First-principles data

oxygen vacancy in amorphous InGaZnO4 (site mean, EF set to the CBM, μ = ½E(O2)) was studied in r2SCAN (remark: a learned potential made the glass; not checked against measurements; some of its traps are shallow in r2SCAN, and may ionise in a larger cell), where its E_f (q = 0) equals 3.70 eV.

CH3N(C)CH adsorbed on Ru(0001) was studied in optB88-vdW//rev-vdW-DF2 (remark: the same calculation in rev-vdW-DF2 missed its lab check), where its ΔEf (vs. CH4(g), NH3(g), H2(g)) equals 3.17 eV.

adsorbed Mo(NO) on Mo(110) was studied in RPBE//rev-vdW-DF2 (remark: the same calculation in rev-vdW-DF2 missed its lab check; a ligand is bound by another atom than usual; some starts fell apart, so it may be short-lived), where its formation energy referenced to solid Mo and gas-phase NH3, H2O and H2 equals 2.15 eV.